Calculated properties

Crystal & System & Functional & Remark & Result \\
\hline
amorphous In-Ga-Zn-O (In:Ga:Zn = 1:4:1) & O atom (bonded to 2 Ga and 1 Zn; 3.72 Å from the defect) at interstitial H (charge -1; as H on metal; nearest metals In at 1.9 Å, Ga at 1.9 Å, Zn at 2.6 Å, Ga at 2.8 Å and Zn at 3.1 Å) & r²SCAN & not checked against measurements; a learned potential made the glass; usually not the lowest form at this charge; includes a lasting rearrangement of the glass; without the cell's charged background, about 0.2 eV higher per unit of positive charge; with the core hole its sign may differ & initial-state O 1s binding-energy shift (relative to its element's mean in the defect-free film) -0.06 eV; initial-state O 1s binding-energy shift (relative to the same atom without the defect) -0.08 eV \\
amorphous In-Ga-Zn-O (In:Ga:Zn = 10:1:1) & O atom (bonded to 3 In; 2.82 Å from the defect) at an O vacancy (charge +2; the missing O was bonded to 3 In and 1 Ga; nearest metals Ga at 2.2 Å, In at 2.3 Å, In at 2.8 Å and Ga at 3.9 Å) & r²SCAN & not checked against measurements; a learned potential made the glass; includes a lasting rearrangement of the glass; without the cell's charged background, about 0.2 eV higher per unit of positive charge; with the core hole its sign may differ & initial-state O 1s binding-energy shift (relative to its element's mean in the defect-free film) -0.29 eV; initial-state O 1s binding-energy shift (relative to the same atom without the defect) 0.16 eV \\
amorphous In-Ga mixed oxide with a molar In-to-Ga ratio of 1:2 & O atom (bonded to 3 In; 3.09 Å from the defect) at interstitial H (charge +1; as a hydroxyl; nearest metals Ga at 2.3 Å, Ga at 2.4 Å, In at 2.5 Å, Ga at 3.0 Å and In at 3.0 Å) & r²SCAN & not checked against measurements; a learned potential made the glass; without the cell's charged background, about 0.2 eV higher per unit of positive charge; with the core hole its sign may differ & initial-state O 1s binding-energy shift (relative to its element's mean in the defect-free film) -0.34 eV; initial-state O 1s binding-energy shift (relative to the same atom without the defect) 0.07 eV \\
amorphous In-Ga-Zn-O (In:Ga:Zn = 3:1:1) & O atom (neighbours Ga at 1.88 Å (which has 5 O), Ga at 2.00 Å (5 O), In at 2.17 Å (6 O)), defect-free, quenched sample 5 & r²SCAN & not checked against measurements; a learned potential made the glass & initial-state O 1s binding-energy shift (relative to its element's mean in the defect-free film) -0.10 eV \\
amorphous Ga-Zn mixed oxide with a molar Ga-to-Zn ratio of 2:1 & O atom (bonded to 1 Ga and 3 Zn; to 1 Ga and 2 Zn without the defect; 3.58 Å from the defect) at an O vacancy (charge +2; the missing O was bonded to 2 Ga and 1 Zn; nearest metals Ga at 2.3 Å, Zn at 2.3 Å, Ga at 2.4 Å, Ga at 3.1 Å and Ga at 3.4 Å) & r²SCAN & not checked against measurements; a learned potential made the glass; without the cell's charged background, about 0.2 eV higher per unit of positive charge; with the core hole its sign may differ & initial-state O 1s binding-energy shift (relative to its element's mean in the defect-free film) 0.09 eV; initial-state O 1s binding-energy shift (relative to the same atom without the defect) 0.15 eV \\
amorphous In-Zn mixed oxide with a molar In-to-Zn ratio of 1:3 & O atom (bonded to 3 In and 1 Zn; 3.53 Å from the defect) at an O vacancy holding two H (charge +2; as one H on metal and a hydroxyl; the missing O was bonded to 3 In and 1 Zn; nearest metals Zn at 1.7 Å, In at 2.0 Å, In at 2.6 Å, In at 3.0 Å and In at 3.6 Å) & r²SCAN & not checked against measurements; a learned potential made the glass; without the cell's charged background, about 0.2 eV higher per unit of positive charge; with the core hole its sign may differ & initial-state O 1s binding-energy shift (relative to its element's mean in the defect-free film) 0.04 eV; initial-state O 1s binding-energy shift (relative to the same atom without the defect) -0.05 eV \\
amorphous In-Ga mixed oxide with a molar In-to-Ga ratio of 1:5 & O atom (bonded to 3 Ga; 2.55 Å from the defect) at interstitial H (charge -1; as H on metal; nearest metals Ga at 1.6 Å, Ga at 1.7 Å, Ga at 2.7 Å, Ga at 3.1 Å and Ga at 3.1 Å) & r²SCAN & not checked against measurements; a learned potential made the glass; usually not the lowest form at this charge; without the cell's charged background, about 0.2 eV higher per unit of positive charge; with the core hole its sign may differ & initial-state O 1s binding-energy shift (relative to its element's mean in the defect-free film) -0.39 eV; initial-state O 1s binding-energy shift (relative to the same atom without the defect) -0.26 eV \\
amorphous Ga-Zn mixed oxide with a molar Ga-to-Zn ratio of 1:1 & O atom (bonded to 3 Ga; 3.28 Å from the defect) at an O vacancy (charge 0; the missing O was bonded to 1 Ga and 2 Zn; nearest metals Zn at 1.4 Å, Ga at 1.7 Å, Zn at 1.9 Å, Ga at 3.1 Å and Ga at 3.4 Å) & r²SCAN & not checked against measurements; a learned potential made the glass; with the core hole its sign may differ & initial-state O 1s binding-energy shift (relative to its element's mean in the defect-free film) 0.22 eV; initial-state O 1s binding-energy shift (relative to the same atom without the defect) -0.34 eV \\
amorphous In-Ga-Zn-O (In:Ga:Zn = 1:1:4) & O atom (bonded to 1 In and 3 Zn; 3.94 Å from the defect) at an O vacancy with one H 2.1 Å away (charge -1; as H on metal; the missing O was bonded to 1 Ga and 2 Zn; the metals nearest to the vacant site are Ga at 1.5 Å, Zn at 1.6 Å, Zn at 1.9 Å, Ga at 3.3 Å and Zn at 3.4 Å) & r²SCAN & not checked against measurements; a learned potential made the glass; it may ionize in a larger cell; metals trap two of the electrons, and in HSE06 such forms are almost never as stable as charge +1; without the cell's charged background, about 0.2 eV higher per unit of positive charge; with the core hole its sign may differ & initial-state O 1s binding-energy shift (relative to its element's mean in the defect-free film) 0.01 eV; initial-state O 1s binding-energy shift (relative to the same atom without the defect) -0.16 eV \\
amorphous Ga-Zn mixed oxide with a molar Ga-to-Zn ratio of 1:5 & O atom (bonded to 1 Ga and 2 Zn; 2.78 Å from the defect) at interstitial H (charge -1; as H on metal; nearest metals Zn at 1.7 Å, Zn at 1.7 Å, Ga at 2.9 Å, Zn at 3.2 Å and Zn at 3.2 Å) & r²SCAN & not checked against measurements; a learned potential made the glass; usually not the lowest form at this charge; without the cell's charged background, about 0.2 eV higher per unit of positive charge; with the core hole its sign may differ & initial-state O 1s binding-energy shift (relative to its element's mean in the defect-free film) -0.71 eV; initial-state O 1s binding-energy shift (relative to the same atom without the defect) -0.52 eV \\
amorphous In-Ga mixed oxide with a molar In-to-Ga ratio of 1:1 & O atom (bonded to 2 In and 1 Ga; 3.00 Å from the defect) at an O vacancy with one H 3.0 Å away (charge +1; as H on metal; the missing O was bonded to 2 In and 2 Ga; the metals nearest to the vacant site are In at 2.2 Å, Ga at 2.4 Å, Ga at 2.4 Å, In at 2.8 Å and Ga at 3.4 Å) & r²SCAN & not checked against measurements; a learned potential made the glass; without the cell's charged background, about 0.2 eV higher per unit of positive charge; with the core hole its sign may differ & initial-state O 1s binding-energy shift (relative to its element's mean in the defect-free film) -0.27 eV; initial-state O 1s binding-energy shift (relative to the same atom without the defect) 0.18 eV \\
amorphous In-Ga oxide (In:Ga = 3:1) & O atom (bonded to 4 In; 2.27 Å from the defect) at an O vacancy (charge +2; the missing O was bonded to 3 In and 1 Ga; nearest metals In at 1.9 Å, In at 2.2 Å, Ga at 2.4 Å, In at 2.6 Å and In at 3.3 Å) & r²SCAN & not checked against measurements; a learned potential made the glass; without the cell's charged background, about 0.2 eV higher per unit of positive charge; with the core hole its sign may differ & initial-state O 1s binding-energy shift (relative to its element's mean in the defect-free film) 0.31 eV; initial-state O 1s binding-energy shift (relative to the same atom without the defect) 0.61 eV \\
amorphous In-Ga-Zn-O (In:Ga:Zn = 1:2:1) & O atom (bonded to 2 Ga and 1 Zn; 2.77 Å from the defect) at an O vacancy holding two H (charge 0; as two H on metals; the missing O was bonded to 1 In, 1 Ga and 1 Zn; nearest metals Zn at 1.8 Å, Ga at 2.1 Å, In at 2.6 Å, Ga at 3.1 Å and Ga at 3.2 Å) & r²SCAN & not checked against measurements; a learned potential made the glass; with the core hole its sign may differ & initial-state O 1s binding-energy shift (relative to its element's mean in the defect-free film) 0.08 eV; initial-state O 1s binding-energy shift (relative to the same atom without the defect) -0.07 eV \\
amorphous In-Ga-Zn-O (In:Ga:Zn = 4:1:1) & O atom (bonded to 2 In and 1 Ga; to 3 In and 1 Ga without the defect; 2.47 Å from the defect) at an O vacancy holding one H (charge -1; as H on metal; the missing O was bonded to 1 In and 2 Ga; nearest metals Ga at 1.6 Å, In at 1.7 Å, Ga at 2.1 Å, In at 3.5 Å and In at 3.6 Å) & r²SCAN & not checked against measurements; a learned potential made the glass; it may ionize in a larger cell; metals trap two of the electrons, and in HSE06 such forms are almost never as stable as charge +1; without the cell's charged background, about 0.2 eV higher per unit of positive charge; with the core hole its sign may differ & initial-state O 1s binding-energy shift (relative to its element's mean in the defect-free film) 0.00 eV; initial-state O 1s binding-energy shift (relative to the same atom without the defect) -0.21 eV \\
amorphous In-Ga-Zn oxide (In:Ga:Zn = 2:3:1) & O atom (bonded to 1 In and 2 Ga; 3.21 Å from the defect) at interstitial H (charge -1; as a hydroxyl; nearest metals Ga at 2.5 Å, In at 2.7 Å, Ga at 2.9 Å, In at 2.9 Å and Ga at 3.1 Å) & r²SCAN & not checked against measurements; a learned potential made the glass; metals trap two of the electrons, and in HSE06 such forms are almost never as stable as charge +1; without the cell's charged background, about 0.2 eV higher per unit of positive charge; with the core hole its sign may differ & initial-state O 1s binding-energy shift (relative to its element's mean in the defect-free film) -0.13 eV; initial-state O 1s binding-energy shift (relative to the same atom without the defect) -0.12 eV \\
amorphous In-Zn oxide (In:Zn = 5:1) & O atom (neighbours In at 2.07 Å (which has 5 O), In at 2.13 Å (5 O), In at 2.13 Å (5 O), In at 2.22 Å (5 O)), defect-free, quenched sample 7 & r²SCAN & not checked against measurements; a learned potential made the glass & initial-state O 1s binding-energy shift (relative to its element's mean in the defect-free film) 0.28 eV \\